Calculated properties

monoclinic SbSe3Y [P21/m], v_{Se}, reduced coordinates (0.42, 0.25, 0.34), position 2e
functional: HSE06 hybrid DFT
remark: further charges may be stable
transition level above valence band (+2/0): 0.74 eV
transition level below conduction band (+2/0): 0.60 eV
transition level above valence band (0/-1): 1.10 eV
transition level below conduction band (0/-1): 0.23 eV

Cu2InAlTe4 [I-4], Mg on Al's site
functional: HSE06 hybrid DFT
transition level above valence band (0/-1): 0.05 eV
transition level below conduction band (0/-1): 1.50 eV